Si44O66 model of amorphous SiOₓ with x = 1.5, one H2O molecule, energetically preferred site in one glass model, centered 2.79 Å from the nearest atom of the unperturbed network, closest approach H–O at 2.07 Å, guest at rest by r2SCAN+rVV10 (remark: the glass is a bond-switching model) → 7th highest guest harmonic frequency in the frozen-host approximation 170 1/cm, 8th highest guest harmonic frequency in the frozen-host approximation 100 1/cm, 9th highest guest harmonic frequency in the frozen-host approximation 70 1/cm
Mo(110) slab with a p(2×1) array of O adatoms in threefold-coordinated hollows (½ monolayer), C atom (bonded to 2 N, and to Mo of the surface) of intact adsorbed 1,3-dimethylimidazol-2-ylidene, areal coverage of 0.89 per square nanometer by r2SCAN ΔSCF on r2SCAN+rVV10 geometries (remark: not checked against measurements) → core-level C 1s binding-energy shift (relative to C bonded to 2 N in gaseous IMe, after adding the adsorbate-free surface's work function) 0.65 eV, initial-state part of the C 1s shift (relative to C bonded to 2 N in gaseous IMe, after adding the adsorbate-free surface's work function) 3.35 eV, final-state (screening) part of the C 1s shift (relative to C bonded to 2 N in gaseous IMe, after adding the adsorbate-free surface's work function) -2.70 eV
α-Al2O3 (R-3c), Ga on Al's site, net spin 1 μB at charge +1 and 0 μB at charge 0 by HISS (remark: this method missed its lab check) → donor level (0/+1) above Ev 0.63 eV, donor level (0/+1) below Ec 8.82 eV
CH2OH(ads) → CH2(ads) + OH(ads) on Ru(10-15) by r2SCAN+rVV10//rev-vdW-DF2 (remark: not checked against measurements) → surface reaction energy ΔE, each adsorbate in its own cell -1.16 eV